DFT results

At the r2SCAN+rVV10//rev-vdW-DF2 level, the reaction AlH(Cp)* → AlH* + (Cp)* on Al-terminated RuAl(100) (remark: the same calculation in rev-vdW-DF2 missed its lab check; DFT didn't follow the whole path) shows an activation energy from the adsorbed reactant of 0.58 eV.

According to optB88-vdW//rev-vdW-DF2, the reaction SiClCH3* → CH3* + SiCl* on Si-terminated C49-TiSi2(021) (axes a < c < b) (remark: the same calculation in rev-vdW-DF2 missed its lab check) has an activation energy from the adsorbed reactant of 1.23 eV.

At the rev-vdW-DF2 level, *CH₃C(CH)C(CH₂)CH₂ → *CH₃C(C)C(CH₂)CH₂ + *H over Ru(10-15) (remark: this method missed its lab check) shows an activation energy from the adsorbed reactant of 0.16 eV.

At the rev-vdW-DF2 level, the reaction HCl* → Cl* + H* on Ni/Si-terminated NiSi(111) precovered with 2.6 Si per nm² (1.16 nm² of surface per periodic cell) (remark: this method missed its lab check on clean surfaces' barriers) shows an activation energy from the adsorbed reactant of 0.15 eV, an activation energy of the reverse reaction from the separately adsorbed products of 1.47 eV, a transition-state energy referenced to the vapour-phase reactant of -0.11 eV and a ΔΔE_TS (covered − clean, each vs. gas phase) of 0.12 eV.

According to optB88-vdW//rev-vdW-DF2, the dissociation of cyclo[C(CH)CCHCHCH]* into cyclo[C(CH)CCCHCH]* and H* on the Si-terminated PtSi(011) surface (axes b < a < c) (remark: the same calculation in rev-vdW-DF2 missed its lab check) has an activation energy from the adsorbed reactant of 2.22 eV.

According to RPBE//rev-vdW-DF2, the decomposition CH₃O* → HCHO* + H* over MnP-structured RhSi (011), Si termination, axes b < a < c has an activation energy from the adsorbed reactant of 1.45 eV.

At the r2SCAN+rVV10//rev-vdW-DF2 level, the reaction tmeda* → CH3N(CH3)CH2CHN(CH3)CH3* + H* on Co(0001) (tmeda: tetramethylethylenediamine) (remark: the same calculation in rev-vdW-DF2 missed its lab check) shows an activation energy from the adsorbed reactant of 0.74 eV and a transition-state energy referenced to the vapour-phase reactant of -1.05 eV.

According to RPBE//rev-vdW-DF2, *BH₃ → *BH₂ + *H over Rh(111) has an activation energy from the adsorbed reactant of 0.03 eV and a transition-state energy referenced to the vapour-phase reactant of -2.00 eV.

According to rev-vdW-DF2, *SiH₂Cl → *SiH₂ + *Cl over Mo(110) (remark: this method missed its lab check; the saddle is mainly another motion than the bond's breaking) has an activation energy from the adsorbed reactant of 0.46 eV.

At the RPBE//rev-vdW-DF2 level, the reaction NH* → H* + N* on Mo/Si-terminated tetragonal MoSi2(110) shows an activation energy from the adsorbed reactant of 1.44 eV.

At the r2SCAN+rVV10//rev-vdW-DF2 level, the reaction AlH2(N(CH3)3)* → AlH(N(CH3)3)* + H* on Al-terminated Al3Ti(110) (remark: the same calculation in rev-vdW-DF2 missed its lab check) shows an activation energy from the adsorbed reactant of 0.48 eV.

At the rev-vdW-DF2 level, *CH₃CH₂CH₂ → *CH₃CHCH₂ + *H over Ir(211) (remark: this method missed its lab check) shows an activation energy from the adsorbed reactant of 0.23 eV.

According to optB88-vdW//rev-vdW-DF2, the splitting of surface-bound Ta(CH₃O)₂(NH) into surface-bound Ta(CH₃O)₂ and NH on the nitrogen-terminated (10-11) face of the epsilon phase of TaN (remark: the same calculation in rev-vdW-DF2 missed its lab check) has an activation energy from the adsorbed reactant of 1.00 eV.

At the optB88-vdW//rev-vdW-DF2 level, the elementary reaction Al(CH₃)₃* → Al(CH₃)₂* + CH₃* on the Al-terminated (001) surface of θ-phase CuAl₂ with copper preadsorbed at 21.9 atoms/nm² (1.46 nm² of surface per periodic cell) (remark: the same calculation in rev-vdW-DF2 missed its lab check on clean surfaces' barriers; the surface itself rearranges; the layer rearranges into a lower form than its reference; an adsorbed state may be short-lived; the layer has a lower arrangement that the search missed; the barrier may be too high, as the path starts above the reactants' lowest state; counts from the reactant's rearranged layer; the top may be too high, as its layer is in a higher form than the reactant's; the layer is metastable; the top lies below the separated reactants or products) shows an activation energy from the adsorbed reactant of 0.60 eV.

At the optB88-vdW//rev-vdW-DF2 level, *CH₃NCH → *CH₂NCH + *H on the Al/Ir-terminated IrAl(110) facet (remark: the same calculation in rev-vdW-DF2 missed its lab check) shows an activation energy from the adsorbed reactant of 1.07 eV.

At the rev-vdW-DF2 level, the reaction Ni(CH2CHCH2)(Cp)* → Ni(cyclo[CCHCHCHCH])(CH2CHCH2)* + H* on Ni(111) (remark: this method missed its lab check) shows an activation energy from the adsorbed reactant of 0.55 eV and a transition-state energy referenced to the vapour-phase reactant of -0.53 eV.

At the RPBE//rev-vdW-DF2 level, dissociation of adsorbed SiI₃OH into SiI₂OH* and I* on Si-terminated Mo₃Si(110) (remark: the barrier may be too low, as DFT didn't follow the whole path) shows an activation energy from the adsorbed reactant of 0.36 eV and a transition-state energy referenced to the vapour-phase reactant of -0.39 eV.

At the optB88-vdW//rev-vdW-DF2 level, the reaction CH2CC* → CHCC* + H* on Al/Sc-terminated Al3Sc(111) (remark: the same calculation in rev-vdW-DF2 missed its lab check) shows an activation energy from the adsorbed reactant of 0.49 eV.

According to RPBE//rev-vdW-DF2, the reaction SiCl2I2* → SiClI2* + Cl* on Si-terminated TaSi2(10-12) (remark: the reactant is unbound in this method, so this means little) has an activation energy from the adsorbed reactant of 0.52 eV.

At the rev-vdW-DF2 level, surface decomposition of WOF₄* to WF₄* + O* on the Si termination of tetragonal-phase WSi₂(112) (remark: this method missed its lab check; a lower path, on which other bonds change too, may exist; only an estimate, as no saddle converged) shows an activation energy from the adsorbed reactant of 1.37 eV and a transition-state energy referenced to the vapour-phase reactant of 0.81 eV.

At the rev-vdW-DF2 level, the reaction CH2NH* → CHNH* + H* on Co/Si-terminated CoSi(100) (remark: this method missed its lab check) shows an activation energy from the adsorbed reactant of 0.80 eV and a transition-state energy referenced to the vapour-phase reactant of -1.19 eV.

According to optB88-vdW//rev-vdW-DF2, dissociation of adsorbed CH₃O into HCHO* and H* on Al-terminated Al₃Ta(110) (remark: the same calculation in rev-vdW-DF2 missed its lab check) has an activation energy from the adsorbed reactant of 1.97 eV.

At the optB88-vdW//rev-vdW-DF2 level, CCCCC* dissociation into CCCC* and C* on the Si-terminated CoSi₂(111) surface (remark: the same calculation in rev-vdW-DF2 missed its lab check; the surface itself rearranges; the barrier may be far too high, as the path may not begin at the reactant's lowest pose) shows an activation energy from the adsorbed reactant of 1.54 eV.

According to optB88-vdW//rev-vdW-DF2, cyclo[C(CH₂CH₃)(SiCl)CHCHCHCH]* → cyclo[C(CH₂CH₃)(Si)CHCHCHCH]* + Cl* on Ni-terminated δ-Ni₂Si(100) (axes b < a < c) (remark: the same calculation in rev-vdW-DF2 missed its lab check) has an activation energy from the adsorbed reactant of 0.44 eV.

At the optB88-vdW//rev-vdW-DF2 level, the reaction CH₂C(CH)C(CH₂)CH₂* → CH₂C(CH₂)C(CH)CH* + H* on Ru/Si-terminated CsCl-type RuSi(110) (remark: the same calculation in rev-vdW-DF2 missed its lab check) shows an activation energy from the adsorbed reactant of 0.73 eV.

At the RPBE//rev-vdW-DF2 level, the WF(a) → W(a) + F(a) dissociation step on the W(110) facet shows an activation energy from the adsorbed reactant of 1.13 eV.

At the rev-vdW-DF2 level, splitting of NH₂NH* into NH₂* + NH* on the mixed nitrogen/titanium-terminated TiN(100) surface (remark: this method missed its lab check) shows an activation energy from the adsorbed reactant of 0.89 eV.

At the r2SCAN+rVV10//rev-vdW-DF2 level, the reaction Hf(NH3)CpCl2* → Hf(NH3)CpCl* + Cl* on Hf/N-terminated HfN(100) (remark: the same calculation in rev-vdW-DF2 missed its lab check; the program warned about an electronic state) shows an activation energy from the adsorbed reactant of 0.35 eV.

At the rev-vdW-DF2 level, the Al(CH₃)BrCl* → Al(CH₃)Cl* + Br* step on the Al-terminated γ-TiAl(110) slab (remark: this method missed its lab check) shows an activation energy from the adsorbed reactant of 0.12 eV and a transition-state energy referenced to the vapour-phase reactant of -1.64 eV.

At the r2SCAN+rVV10//rev-vdW-DF2 level, the reaction SiH3SiHSiH3* → SiH3SiH* + SiH3* on Si-terminated NiSi2(111) (remark: the same calculation in rev-vdW-DF2 missed its lab check) shows an activation energy from the adsorbed reactant of 0.56 eV.

According to optB88-vdW//rev-vdW-DF2, the reaction Co(CO)2(NO)* → Co(CO)2* + NO* on Al/Co-terminated CoAl(110) (remark: the same calculation in rev-vdW-DF2 missed its lab check) has an activation energy from the adsorbed reactant of 0.89 eV.